DFT results

wurtzite SiGe (-1.2% uniaxial strain along [11-20]) was studied in DFT-PBEsol, where its lattice constant a equals 3.897 Å, its lattice constant c equals 6.451 Å, its density equals 3.973 g/cm³, its mean distance to the nearest neighbour equals 2.383 Å, its shortest distance from Si to its first shell of neighbours equals 2.383 Å and its longest distance from Si to its first shell of neighbours equals 2.408 Å. Within DFT-PBEsol, tetragonal Ga3AlP2As2 (P-4m2) is found to have a theoretical band gap of 1.2 eV. rhombohedral AgBiO2 (R-3m) (+1% biaxial strain in the (0001) plane) was studied in DFT-PBE, where its mean electron mass equals 0.46 m_e. monoclinic Ta3VO10 (Pm) was studied in DFT-HSE06, where its theoretical band gap equals 3.0 eV.